Task: estimate the PBEsol on r²SCAN geometries result for an Rh atom dissolved interstitially in amorphous ZrB2 (relaxed from the largest voids, mean over sites) (remark: not checked against measurements; a learned potential made the glass).
Answer: solution energy (against bulk Rh) -0.83 eV